First-principles data

With RPBE//rev-vdW-DF2, we obtain for the reaction Ti(N(CH3)2)2Cl* + Al(CH3)3Cl* → Ti(N(CH3)2)2(CH3)Cl* + Al(CH3)2Cl* on Al-terminated γ-TiAl(110) (remark: a lower minimum lies just before the saddle; only an estimate, as no saddle converged) an E_act vs. separately adsorbed reactants of 1.90 eV.
Calculations on the reaction Co(CH3CH(CH2)CH3)(tmeda)Cl* + H* → Co(tmeda)Cl* + CH3CH(CH3)CH3* on Al/Co-terminated CoAl(110) (tmeda: tetramethylethylenediamine) with r2SCAN+rVV10//rev-vdW-DF2 (remark: the same calculation in rev-vdW-DF2 missed its lab check; a bond is so stretched that an adsorbate may be little more than its pieces; the energy of spin polarization is rev-vdW-DF2's; may be too high, as its change with spin is borrowed; the barrier may be far too high, as the path may not begin at the reactant's lowest pose; the path may not begin at the reactant's pose; the slab's lower magnetic state isn't used; further bonds break past the saddle) yield an E_act vs. separately adsorbed reactants of 1.22 eV.
With rev-vdW-DF2, we obtain for the reaction between adsorbed cyclo[C(C(CH3)2)CHCHC(CH3)CHCH] and adsorbed O that yields adsorbed cyclo[C(C(CH2)(CH3))CHCHC(CH3)CHCH] and OH on Ru(0001) (remark: this method missed its lab check) an E_act vs. separately adsorbed reactants of 1.48 eV.
Calculations on the reaction of adsorbed NiCl with adsorbed H to give adsorbed Ni and adsorbed HCl on Al/Ni-terminated NiAl(110) with RPBE//rev-vdW-DF2 (remark: only an estimate, as no saddle converged; the top lies below the separated reactants or products) yield an E_act vs. separately adsorbed reactants of 1.22 eV.
With r2SCAN+rVV10//rev-vdW-DF2, we obtain for the reaction Ir(MeCp)(cod)* + O* → Ir(cyclo[C(CH2)CHCHCHCH])(cod)* + OH* on Ir(211) (cod: 1,5-cyclooctadiene) (remark: the same calculation in rev-vdW-DF2 missed its lab check) an E_act vs. separately adsorbed reactants of 1.52 eV.
Calculations on the reaction MoO2Cl2* + H* → MoO2Cl* + HCl* on Mo/Si-terminated tetragonal MoSi2(110) with rev-vdW-DF2 (remark: this method missed its lab check; probably too high; only an estimate, as no saddle converged) yield an E_act vs. separately adsorbed reactants of 1.65 eV.
With RPBE//rev-vdW-DF2, we obtain for the reaction NH3* + O* → NH2* + OH* on Mo(110) precovered with 10.7 O per nm² (1.12 nm² cell) (remark: the layer has a lower arrangement that the search missed; the layer rearranges into a higher form than its reference, and a lower one may exist) an E_act vs. separately adsorbed reactants of 1.48 eV, an Ea of the reverse step, with the products adsorbed apart as the reference of 0.98 eV and a ΔETS relative to the clean surface (gas-phase reference for both) of 0.78 eV.
With rev-vdW-DF2, we obtain for the Al(C2H5)3F* + IrF5* → Al(C2H5)2F* + Ir(C2H5)F5* step on the (110) surface of IrAl with mixed Al/Ir termination (remark: this method missed its lab check; a bond is so stretched that an adsorbate may be little more than its pieces; a lower path, on which other bonds change too, may exist; a lower minimum lies just before the saddle; only an estimate, as no saddle converged; further bonds break past the saddle) an E_act vs. separately adsorbed reactants of 2.21 eV.
With RPBE//rev-vdW-DF2, we obtain for the reaction between the adsorbates Ti(N(CH3)2)2Cl2 and AlI2 that leaves Ti(N(CH3)2)2Cl and AlClI2 bound to the aluminum-terminated (110) face of Al3Ti (remark: further bonds break past the saddle) an E_act vs. separately adsorbed reactants of 0.67 eV.
Calculations on RhCl(CO)2* + B* → Rh(CO)2* + BCl* on Rh(111) (23.8 B/nm² precoverage) (slab area 1.01 × 10⁻¹⁴ cm² per cell) with rev-vdW-DF2 (remark: this method missed its lab check on clean surfaces' barriers; the surface itself rearranges; an adsorbed state may be short-lived; it may split as it lands; the layer has a lower arrangement that the search missed; the barrier may be too high, as the path starts above the reactants' lowest state; the layer rearranges into a lower form than its reference) yield an E_act vs. separately adsorbed reactants of 1.92 eV.
Calculations on the reaction TiI4* + Si* → TiI3* + SiI* on Si-terminated C49-TiSi2(021) (axes a < c < b) with optB88-vdW//rev-vdW-DF2 (remark: the same calculation in rev-vdW-DF2 missed its lab check; the surface itself rearranges) yield an E_act vs. separately adsorbed reactants of 0.37 eV.
With rev-vdW-DF2, we obtain for the surface reaction MoO2Br2(ads) + SiH3(ads) → MoO2Br(ads) + SiH3Br(ads) on Si-terminated Mo3Si(110) (remark: this method missed its lab check; close to its periodic image, so may depend on the cell's size; a lower path, on which other bonds change too, may exist) an E_act vs. separately adsorbed reactants of 0.88 eV.
With RPBE//rev-vdW-DF2, we obtain for the RhSi(011) surface process NH3* + O* → NH2* + OH* (terminating layer Si, MnP-type crystal, axis order b < a < c) (remark: a lower minimum lies just before the saddle; the top lies below the separated reactants or products) an E_act vs. separately adsorbed reactants of -0.63 eV.
With RPBE//rev-vdW-DF2, we obtain for the reaction of adsorbed cyclo[C(CHCH)CHCHCHCH] with adsorbed O to adsorbed cyclo[C(CHC)CHCHCHCH] and OH on Ni(111) an E_act vs. separately adsorbed reactants of 1.40 eV.
Calculations on the Langmuir–Hinshelwood step H* + Ti(N(CH3)2)(NH2)* → HN(CH3)2* + Ti(NH2)* on TiN(100) (N/Ti-terminated) with RPBE//rev-vdW-DF2 (remark: the saddle is only one stage's, and another may be higher; DFT didn't follow the whole path) yield an E_act vs. separately adsorbed reactants of 1.45 eV.
With r2SCAN+rVV10//rev-vdW-DF2, we obtain for the conversion of NH3* and F* to NH2* and HF* on the mixed Mo–N termination of β-Mo2N(001) (remark: the same calculation in rev-vdW-DF2 missed its lab check; the program warned about an electronic state; a lower minimum lies just before the saddle) an E_act vs. separately adsorbed reactants of 1.29 eV.
Calculations on the reaction between adsorbed H2O and one oxygen adatom to yield 2 surface-bound OH species on the Co/Si-terminated (100) face of CoSi with optB88-vdW//rev-vdW-DF2 (remark: the same calculation in rev-vdW-DF2 missed its lab check; a lower minimum lies just before the saddle) yield an E_act vs. separately adsorbed reactants of 0.06 eV.
Calculations on WF_ads + H_ads -> W_ads + HF_ads on t-WSi2(112) (Si-terminated) with r2SCAN+rVV10//rev-vdW-DF2 (remark: the same calculation in rev-vdW-DF2 missed its lab check; a much lower path may exist) yield an E_act vs. separately adsorbed reactants of 3.41 eV.
Calculations on the reaction W((CH3)3CN)2(N(CH3)2)2* + H* → W((CH3)3CN)2(N(CH3)2)* + HN(CH3)2* on W(110) with r2SCAN+rVV10//rev-vdW-DF2 (remark: the same calculation in rev-vdW-DF2 missed its lab check) yield an E_act vs. separately adsorbed reactants of 1.57 eV.